First-principles data

Sr₂CuP₂O₈(001) (space group C2/m), 18.8 Å film by r2SCAN (remark: not the ground state) => magnetic moment 0.08 μB/atom